DFT results

Crystal  Functional  Result  measured
In₀.₁₈₇₅Al₀.₁₂₅Ga₀.₆₈₇₅As/In₀.₀₆₂₅Al₀.₁₈₇₅Ga₀.₇₅As₀.₈₁₂₅P₀.₁₈₇₅ grown on GaAs(001)  HSE06 + spin-orbit coupling  conduction band step from In₀.₁₈₇₅Al₀.₁₂₅Ga₀.₆₈₇₅As to In₀.₀₆₂₅Al₀.₁₈₇₅Ga₀.₇₅As₀.₈₁₂₅P₀.₁₈₇₅ 0.232 eV; valence band step from In₀.₀₆₂₅Al₀.₁₈₇₅Ga₀.₇₅As₀.₈₁₂₅P₀.₁₈₇₅ to In₀.₁₈₇₅Al₀.₁₂₅Ga₀.₆₈₇₅As 0.192 eV; calculated band gap of In₀.₁₈₇₅Al₀.₁₂₅Ga₀.₆₈₇₅As 1.23 eV; calculated band gap of In₀.₀₆₂₅Al₀.₁₈₇₅Ga₀.₇₅As₀.₈₁₂₅P₀.₁₈₇₅ 1.65 eV  -
Ge₀.₆₅₆₂₅Si₀.₃₄₃₇₅/Ge₀.₈₇₅Si₀.₁₂₅ grown on Si₀.₂₅Ge₀.₇₅(001)  HSE06 + spin-orbit coupling  conduction band step from Ge0.65625Si0.34375 to Ge0.875Si0.125 0.158 eV; valence band step from Ge0.875Si0.125 to Ge0.65625Si0.34375 -0.188 eV; calculated band gap of Ge0.65625Si0.34375 0.886 eV; calculated band gap of Ge0.875Si0.125 0.856 eV  -
Al₀.₁₂₅Ga₀.₈₇₅As₀.₆₈₇₅Sb₀.₃₁₂₅/Al₀.₉₃₇₅Ga₀.₀₆₂₅As₀.₆₈₇₅Sb₀.₃₁₂₅ grown on AlAs₀.₆₈₇₅Sb₀.₃₁₂₅(001)  HSE06 + spin-orbit coupling  conduction band step from Al₀.₁₂₅Ga₀.₈₇₅As₀.₆₈₇₅Sb₀.₃₁₂₅ to Al₀.₉₃₇₅Ga₀.₀₆₂₅As₀.₆₈₇₅Sb₀.₃₁₂₅ 0.286 eV; valence band step from Al₀.₉₃₇₅Ga₀.₀₆₂₅As₀.₆₈₇₅Sb₀.₃₁₂₅ to Al₀.₁₂₅Ga₀.₈₇₅As₀.₆₈₇₅Sb₀.₃₁₂₅ 0.395 eV; calculated band gap of Al₀.₁₂₅Ga₀.₈₇₅As₀.₆₈₇₅Sb₀.₃₁₂₅ 0.922 eV; calculated band gap of Al₀.₉₃₇₅Ga₀.₀₆₂₅As₀.₆₈₇₅Sb₀.₃₁₂₅ 1.60 eV  -
In0.25Ga0.75As0.3125Sb0.6875/In0.5Al0.125Ga0.375As0.125Sb0.875 on InAs(001)  HSE06 + spin-orbit coupling  conduction band step from In₀.₂₅Ga₀.₇₅As₀.₃₁₂₅Sb₀.₆₈₇₅ to In₀.₅Al₀.₁₂₅Ga₀.₃₇₅As₀.₁₂₅Sb₀.₈₇₅ 0.258 eV; valence band step from In₀.₅Al₀.₁₂₅Ga₀.₃₇₅As₀.₁₂₅Sb₀.₈₇₅ to In₀.₂₅Ga₀.₇₅As₀.₃₁₂₅Sb₀.₆₈₇₅ -0.135 eV; calculated band gap of In₀.₂₅Ga₀.₇₅As₀.₃₁₂₅Sb₀.₆₈₇₅ 0.336 eV; calculated band gap of In₀.₅Al₀.₁₂₅Ga₀.₃₇₅As₀.₁₂₅Sb₀.₈₇₅ 0.459 eV  -
In₀.₂₅Al₀.₁₈₇₅Ga₀.₅₆₂₅As/Ga₀.₅₆₂₅Al₀.₄₃₇₅As grown on GaAs(001)  HSE06 + spin-orbit coupling  conduction band step from In0.25Al0.1875Ga0.5625As to Ga0.5625Al0.4375As 0.401 eV; valence band step from Ga0.5625Al0.4375As to In0.25Al0.1875Ga0.5625As 0.251 eV; calculated band gap of In₀.₂₅Al₀.₁₈₇₅Ga₀.₅₆₂₅As 1.26 eV; calculated band gap of Ga0.5625Al0.4375As 1.92 eV  -
Ga₀.₇₅Al₀.₂₅N/GaN grown on ZnO(10−10)  HSE06 + spin-orbit coupling  conduction band step from Ga0.75Al0.25N to GaN -0.236 eV; calculated band gap of Ga0.75Al0.25N 3.43 eV; calculated band gap of GaN 3.05 eV  the interface of GaN with Al0.25Ga0.75N: conduction band offset = 0.36 eV (in size)
Ge₀.₅Si₀.₅/Ge grown on Ge(110)  HSE06 + spin-orbit coupling  conduction band step from Ge0.5Si0.5 to Ge 0.137 eV; valence band step from Ge to Ge0.5Si0.5 -0.295 eV; calculated band gap of Ge0.5Si0.5 0.874 eV; calculated band gap of Ge 0.716 eV  -
In0.875Ga0.125As/In0.8125Al0.1875As on In0.875Al0.125As(001)  HSE06 + spin-orbit coupling  conduction band step from In₀.₈₇₅Ga₀.₁₂₅As to In₀.₈₁₂₅Al₀.₁₈₇₅As 0.246 eV; valence band step from In₀.₈₁₂₅Al₀.₁₈₇₅As to In₀.₈₇₅Ga₀.₁₂₅As 0.0917 eV; calculated band gap of In₀.₈₇₅Ga₀.₁₂₅As 0.338 eV; calculated band gap of In₀.₈₁₂₅Al₀.₁₈₇₅As 0.676 eV  -
Ge₀.₈₄₃₇₅Si₀.₁₅₆₂₅/Ge₀.₃₇₅Si₀.₆₂₅ grown on Si(001)  HSE06 + spin-orbit coupling  conduction band step from Ge0.84375Si0.15625 to Ge0.375Si0.625 -0.190 eV; valence band step from Ge0.375Si0.625 to Ge0.84375Si0.15625 0.495 eV; calculated band gap of Ge0.84375Si0.15625 0.552 eV; calculated band gap of Ge0.375Si0.625 0.856 eV  -
In0.3125Ga0.6875As0.25Sb0.75/Al0.6875Ga0.3125As0.3125Sb0.6875 on GaSb(001)  HSE06 + spin-orbit coupling  conduction band step from In₀.₃₁₂₅Ga₀.₆₈₇₅As₀.₂₅Sb₀.₇₅ to Al₀.₆₈₇₅Ga₀.₃₁₂₅As₀.₃₁₂₅Sb₀.₆₈₇₅ 0.645 eV; valence band step from Al₀.₆₈₇₅Ga₀.₃₁₂₅As₀.₃₁₂₅Sb₀.₆₈₇₅ to In₀.₃₁₂₅Ga₀.₆₈₇₅As₀.₂₅Sb₀.₇₅ 0.290 eV; calculated band gap of In₀.₃₁₂₅Ga₀.₆₈₇₅As₀.₂₅Sb₀.₇₅ 0.313 eV; calculated band gap of Al₀.₆₈₇₅Ga₀.₃₁₂₅As₀.₃₁₂₅Sb₀.₆₈₇₅ 1.25 eV  -
Ga₀.₃₁₂₅Al₀.₆₈₇₅N/Ga₀.₆₈₇₅Al₀.₃₁₂₅N grown on AlN(10−10)  HSE06 + spin-orbit coupling  conduction band step from Ga0.3125Al0.6875N to Ga0.6875Al0.3125N -0.433 eV; calculated band gap of Ga0.3125Al0.6875N 4.86 eV; calculated band gap of Ga0.6875Al0.3125N 4.09 eV  -
InP/In₀.₀₆₂₅Al₀.₇₅Ga₀.₁₈₇₅As grown on In₀.₀₆₂₅Al₀.₇₅Ga₀.₁₈₇₅As(110)  HSE06 + spin-orbit coupling  conduction band step from InP to In₀.₀₆₂₅Al₀.₇₅Ga₀.₁₈₇₅As 0.390 eV; valence band step from In₀.₀₆₂₅Al₀.₇₅Ga₀.₁₈₇₅As to InP 0.167 eV; calculated band gap of InP 1.39 eV; calculated band gap of In₀.₀₆₂₅Al₀.₇₅Ga₀.₁₈₇₅As 1.95 eV  -
AlAs/In₀.₈₁₂₅Al₀.₀₆₂₅Ga₀.₁₂₅P grown on GaAs(001)  HSE06 + spin-orbit coupling  conduction band step from AlAs to In₀.₈₁₂₅Al₀.₀₆₂₅Ga₀.₁₂₅P -0.179 eV; valence band step from In₀.₈₁₂₅Al₀.₀₆₂₅Ga₀.₁₂₅P to AlAs -0.139 eV; calculated band gap of AlAs 1.97 eV; calculated band gap of In₀.₈₁₂₅Al₀.₀₆₂₅Ga₀.₁₂₅P 1.65 eV  -
Si0.09375Ge0.90625/Si0.59375Ge0.28125Sn0.125 on Ge(001)  HSE06 + spin-orbit coupling  conduction band step from Si₀.₀₉₃₇₅Ge₀.₉₀₆₂₅ to Si₀.₅₉₃₇₅Ge₀.₂₈₁₂₅Sn₀.₁₂₅ -0.254 eV; valence band step from Si₀.₅₉₃₇₅Ge₀.₂₈₁₂₅Sn₀.₁₂₅ to Si₀.₀₉₃₇₅Ge₀.₉₀₆₂₅ 0.239 eV; calculated band gap of Si₀.₀₉₃₇₅Ge₀.₉₀₆₂₅ 0.776 eV; calculated band gap of Si₀.₅₉₃₇₅Ge₀.₂₈₁₂₅Sn₀.₁₂₅ 0.761 eV  -
In₀.₈₇₅Ga₀.₁₂₅As₀.₅₆₂₅Sb₀.₄₃₇₅/Al₀.₁₂₅Ga₀.₈₇₅As₀.₂₅Sb₀.₇₅ grown on GaSb(001)  HSE06 + spin-orbit coupling  conduction band step from In₀.₈₇₅Ga₀.₁₂₅As₀.₅₆₂₅Sb₀.₄₃₇₅ to Al₀.₁₂₅Ga₀.₈₇₅As₀.₂₅Sb₀.₇₅ 0.449 eV; valence band step from Al₀.₁₂₅Ga₀.₈₇₅As₀.₂₅Sb₀.₇₅ to In₀.₈₇₅Ga₀.₁₂₅As₀.₅₆₂₅Sb₀.₄₃₇₅ -0.0662 eV; calculated band gap of In₀.₈₇₅Ga₀.₁₂₅As₀.₅₆₂₅Sb₀.₄₃₇₅ 0.0982 eV; calculated band gap of Al₀.₁₂₅Ga₀.₈₇₅As₀.₂₅Sb₀.₇₅ 0.481 eV  -
ZnSe₀.₉₃₇₅S₀.₀₆₂₅/Mg₀.₀₆₂₅Zn₀.₉₃₇₅S grown on Zn₀.₄₃₇₅Mg₀.₅₆₂₅S(110)  HSE06 + spin-orbit coupling  conduction band step from ZnSe0.9375S0.0625 to Mg0.0625Zn0.9375S -0.0118 eV; valence band step from Mg0.0625Zn0.9375S to ZnSe0.9375S0.0625 0.732 eV; calculated band gap of ZnSe0.9375S0.0625 2.38 eV; calculated band gap of Mg0.0625Zn0.9375S 3.10 eV  -